Computed values

According to r2SCAN+rVV10//rev-vdW-DF2, CH<sub>3</sub>OH on Ru(0001) + 3.1 Me-amd/nm² precoverage (1.59 nm² cell, Me-amd: N,N'-dimethylacetamidinate) (remark: the same calculation in rev-vdW-DF2 missed its lab check on clean surfaces) has an E<sub>ads</sub> (negative if bound) of -0.35 eV.

At the r2SCAN+rVV10 level, the band of the Si-O stretch of OH bonded to Si (mixed with the bend of OH bonded to Si; motion of the slab's own bonds; 5 modes per cell) at the reacting site before the step Hf-O-H* + AlMe3 → Hf-O-AlMe2* + CH4 (earlier: HfCl4 binds at O-H and loses Cl as HCl, then H2O replaces the grafted group's Cl with OH, releasing HCl (three times)) on alpha-cristobalite SiO<sub>2</sub> (101) surface carrying 4.9 × 10¹⁴ single silanols/cm² (1.6 nm² surface cell) (remark: not checked against measurements) shows an infrared intensity per cell for polarization perpendicular to the surface of 290 km/mol.

According to ωB97M-V/SMD//B3LYP-D4, the third saddle point on the aqueous path for Si-N bond breaking in Si(NH<sub>2</sub>)<sub>3</sub>-N(CH<sub>3</sub>)SiH<sub>3</sub> (cluster model for SiCN) by HF and H<sub>3</sub>O⁺ (3 further explicit waters, etchant at 1 mol/L, its parts already together, associative path; at this point: 2 H transfers) has a WBI of the Si–N bond to the leaving group of 0.76.

At the PBEsol on HSE06 geometries level, tantalum on the hafnium site complexed with strontium on the hafnium site (TaHf–SrHf) in hafnium dioxide (Pca2<sub>1</sub>, No. 29) (charge -2, spin 1/2, about C1 symmetry, nucleus: Hf with 7 O at 1.95 to 2.28 Å, 3.96 Å from the atom with the most spin) (remark: hardly checked against measurements for such a metal; the electron may be partly the host's own; the isotropic part lacks core polarization) shows an isotropic hyperfine coupling constant of ¹⁷⁷Hf of 7.91 MHz and a ¹⁷⁷Hf dipolar HFC A<sub>dip</sub> (A∥ = A<sub>iso</sub> + 2A_dip) of 0.56 MHz.

At the HSE06 on r2SCAN geometries level, an O atom (bonded to 1 Ga and 2 Zn at 1.82 to 1.93 Å) in amorphous gallium zinc oxide with an atomic Ga:Zn ratio of 1:2 (melt-quench model no. 7, without defects) (remark: such values missed their lab check; a learned potential made the glass) shows a ¹⁷O quadrupolar coupling constant C_Q of 5.22 MHz.

According to rev-vdW-DF2, [CH3][N]1[Si]2[N]([CH3])[C]12[CH3] adsorbed on Ni(111) has a d(Si_ads–Ni_surf), shortest of 2.19 Å, a max. C-N bond length (adsorbate) of 1.44 Å, a max. N-Si bond length (adsorbate) of 1.87 Å, a d_Si–C of the adsorbed species of 2.33 Å and a length of the C–C bond in the adsorbed state of 1.49 Å.

At the DFT-r2SCAN level, interstitial C next to a vacancy of Ni in Al3Ni (Pnma) (remark: not checked against measurements; a host atom left its site as it relaxed) shows a relative formation energy of C (most stable site = 0) under extreme Al-rich conditions, at which a native defect forms at no energy cost of 0.00 eV, a relative formation energy of C (most stable site = 0) under extreme Ni-rich conditions, at which a native defect forms at no energy cost of 1.45 eV and a ΔE<sub>f</sub> relative to the most stable C site (midpoint chemical potentials) of 0.47 eV.

According to RPBE + defect scattering theory, an aluminum vacancy complexed with a nitrogen interstitial (V<sub>Al</sub>–N<sub>i</sub>) in Al<sub>8</sub>Mo<sub>3</sub> (C2/m, No. 12) (Al(4i) vacancy, first neighbor Al at 2.65 Å, β = 101°) (remark: not checked against measurements; only the initial slope, as a whole at.% may add far less) has an average residual resistivity per at.% over crystal directions, dilute limit of 1630 μΩ cm per at.%.

At the PBEsol + defect scattering theory level, an aluminum vacancy complexed with a nitrogen interstitial (V<sub>Al</sub>–N<sub>i</sub>) in platinum dialuminide (Fm-3m, No. 225) (remark: not checked against measurements; only metastable, as the same atoms are lower as a pair) shows a residual resistivity per atomic percent in the dilute limit of 16.9 μΩ cm per at.%.

According to RPBE, O diffusion along the coincidence interface of Ir(111) with TiN(001) (commensurate 16:11 interface supercell, rotated 4.3°, TiN strained 3.6%/0.3%) (remark: the same calculation in r2SCAN missed its lab check; an idealized interface) has an E<sub>m</sub>(O_i) along [-101] of 1.43 eV and an E<sub>m</sub>(O_i) along [1-21] of 1.43 eV.

At the ωB97M-V on a saddle from the learned potential OrbMol-v2 level, the exchange reaction RhH<sub>2</sub>Cl(g) + AlH<sub>3</sub>(g) → RhH<sub>3</sub>(g) + AlH<sub>2</sub>Cl(g) (remark: not checked against measurements; DFT didn't confirm this saddle) shows a saddle-point electronic energy on the singlet PES relative to the reactant asymptote of -191.9 kJ/mol.

At the rev-vdW-DF2 with HSE06 band edges level, manganese on the zinc site (MnZn) in ordered Mg<sub>0.5</sub>Zn<sub>0.5</sub>O (Pmc2<sub>1</sub>, No. 26) (atomically ordered alloy, each species in equilibrium with its pure elemental phase) (remark: not checked against measurements) shows a defect formation enthalpy with the Fermi energy at midgap of 0.03 eV and a thermodynamically stable charge state at E<sub>F</sub> = E<sub>VBM</sub> + E<sub>g</sub>/2 of 1 e.